Compound; Space group; Theory; Result
La₂Co₃IrAs₄; P4̄m2; r²SCAN; "electrons per atom (filled shells, La 5d) 2.3; electrons per atom (filled shells, La 4f) 0.2; band centre from the Fermi level (filled shells, La 4f) -1.88 eV; electrons per atom (filled shells, Co 3d) 7.9; band centre from the Fermi level (filled shells, Co 3d) -1.69 eV; electrons per atom (filled shells, Ir 5d) 8.1"
Pd5GaAl2; Pbam; r²SCAN; "nearest neighbours (Pd–Ga) 2.51 Å; nearest neighbours (Pd–Al) 2.58 Å"
La6Rh2N; P21/c; r²SCAN; calculated band gap 0.00 eV
SrRhIrP₂; I4̄m2; r²SCAN; states at Fermi level with spin-orbit coupling 0.41 per eV per atom